bare Si₀.₅Ge₀.₅(100) slab with surface dimers buckled in a p(2 × 2) pattern, surface Ge atom (bonded to 2 Si and Ge, and to S of the adsorbate; 0.5 Å below the adsorbate-free surface's top heavy atom) beside reacted SF6 (split into F3S (on Ge), F (on Ge) and 2 × F (on Si)), surface coverage 0.82 nm⁻² | r²SCAN+rVV10 (remark: one random arrangement of the alloy; other products may be lower) | shortest bond length Ge-Si 2.39 Å | longest bond length Ge-Si 2.46 Å | bond length Ge-Ge 2.44 Å | bond length Ge-S (to the adsorbate) 2.34 Å